First-principles data

ScHfCoZn (P4mm), spins alternating (110) planes
functional: r2SCAN
remark: doubtful: it includes the strain energy of another functional's geometry
E − E(FM start): 130.8 meV per Co atom

Mn2Sc (Fd-3m), in the unit cell of ScOs2
functional: PBEsol
incompressibility: 54 GPa